crystal & space group & functional & net moment [μB/atom] & experimental value \\
\hline
orthorhombic LaFeO3 & Pnma, #62 & DFT-HSE06 & 0.00 & saturation moment per atom = 0.0088 μB (orthorhombic perovskite, single crystal, in a saturating field, weak ferromagnetic moment of canted antiferromagnet, bulk) \\
La2Y2GeH2TeS2 & R3m, #160 & optB86b-vdW & 0.00 & - \\